Simulation summary

[r²SCAN] NiPd5 (space group P-62m) (remark: without LO-TO splitting): highest-frequency Γ mode without LO–TO splitting = 216 1/cm
[r2SCAN+D3(BJ)] ordered NbTe0.25S1.75 (space group #156): V/N = 20.5 Å3/atom